Simulation summary

Compound  Space group  System  Theory  Remark  Result
Mg2GaAl3O8  Cm  +2.4% uniaxial strain along [010], other dimensions held  PBEsol  -  hole eff. mass (directional harmonic avg.) 1.143 m_0; energy relative to the unstrained structure 4.562 meV per atom; uniaxial stress σ (positive in tension) 6.327 GPa
KNCO  R3m  -  LDA  doubtful  hole eff. mass (directional harmonic avg.) 2.567 m_0
BaMgC2O6  R-3c  -  PBE  -  hole eff. mass (directional harmonic avg.) 4.418 m_0
Sc2PbTe4  Pnma  -  PBE  -  hole eff. mass (directional harmonic avg.) 0.363 m_0